Calculated properties

formula & space group & case & measured & functional & ionization energy [eV] \\
\hline
strontium tetraborate (SrB$_4$O$_7$) & Pmn2$_1$ & (010) face, 2 O termination above 2 B and SrO, from the bulk band edges & - & r²SCAN & 6.99 \\
C$_8$H$_{24}$F$_6$N$_7$NiP(010) & P$\bar{1}$ & 2 H termination above H and C$_3$H, from the bulk band edges & - & r2SCAN+rVV10 & 4.26 \\
Ag$_2$AsPSe$_4$(1$\bar{1}$0) & P1 & Se termination above P, Se and Ag, from the bulk band edges & - & r2SCAN+rVV10 & 6.37 \\
GaRhF$_6$(01$\bar{1}$2) & R$\bar{3}$ & F termination above 2 F, from the bulk band edges & - & r²SCAN & 9.03 \\
Hg2GeSiP4 & I-4 & (001) surface, ending in half a plane of P over HgGe, from the bulk band edges & - & r²SCAN & 5.31 \\
potassium hexafluoroarsenate (KAsF$_6$) & R$\bar{3}$ & (14$\bar{5}$0) face, F termination above F, F and KAs, from the bulk band edges & - & r²SCAN & 10.24 \\
Ba$_2$TaO$_5$(001) & Pnma & Ba termination above O, from the bulk band edges & - & r²SCAN & 4.32 \\
4H-silicon carbide(10$\bar{1}$0) & - & SiC termination above Si$_2$C$_2$, from the bulk band edges & SiC (cubic, F-43m): ionisation energy = 7 eV (photoemission threshold) & HSE & 6.19 \\
chalcopyrite magnesium germanium arsenide(110) & - & As termination above MgGe, from the bulk band edges & - & HSE & 5.38 \\
CdGeAsP(001) & Cc & a half-occupied layer of AsP termination above CdGe, from the bulk band edges & - & HSE & 5.42 \\
copper zinc germanium selenide (Cu$_2$ZnGeSe$_4$) & I$\bar{4}$ & (110) face, CuZnSe$_2$ termination above CuGeSe$_2$, from the bulk band edges & - & HSE & 6.29 \\
Sb2S6O21 & P-1 & (011) surface, ending in 2 O over O, from the bulk band edges & - & HSE & 9.50 \\